Calculated properties

According to r2SCAN and HSE06, monoclinic V2ZnCuO7 in C2 has an elastic constant (C11) of 64.1 GPa, an elastic constant (C12) of 43.0 GPa, an elastic constant (C13) of 43.7 GPa, an elastic constant (C22) of 147 GPa, an elastic constant (C23) of 77.1 GPa and an elastic constant (C33) of 151 GPa.
At the r2SCAN and r2SCAN+rVV10 level, cubic ordered CdTe0.25Se0.75 in P-43m (remark: signs depend on the cell's orientation) shows an ions' part of the Pockels coefficient (r41) of 0.63 pm/V.
At the r²SCAN level, orthorhombic VMg2LaN4 in Pmn21 shows a largest Pockels coefficient of 5.03 pm/V, a largest n3r of 72.0 pm/V and a largest n3r over the permittivity along the field of 4.32 pm/V.
According to r²SCAN, orthorhombic lanthanum aluminate in Imma has a vibrational free energy (50 K) of 69 meV/atom, a vibrational free energy (100 K) of 68 meV/atom, a vibrational free energy (200 K) of 60 meV/atom, a vibrational free energy (298 K) of 45 meV/atom, a vibrational free energy (600 K) of -36 meV/atom and a vibrational free energy (1000 K) of -200 meV/atom.